According to PBE, SnSe (#129) has a ΔHf of -0.29 eV atom⁻¹. As measured, SnSe (SOL-B) has a formation enthalpy of -22.6 kcal/mol (298 K).